Simulation summary

Ga5BN6 (R3, no. 146) | r²SCAN | density: 5.930 g/cm³ | mean distance to the nearest neighbour: 1.790 Å | lattice constant a: 5.343 Å | lattice constant c: 15.07 Å | mean distance from the B site to its 4 nearest neighbours: 1.646 Å